Cl-terminated Si(100)-(2×1) (one Cl per dimer atom), one impact of a neutral 25 eV He atom, 0° incidence (along the normal), aimed 0.1 Å from the top Si atom, passing an Cl 1.9 Å above the top at 0.75 Å and an Si at the top at 0.10 Å, slab temperature 0 K, depths from the uppermost host atom, positive into the slab | r2SCAN molecular dynamics (remark: one trajectory, not a mean) | kinetic energy of the projectile (at 61.6 fs): 9.58 eV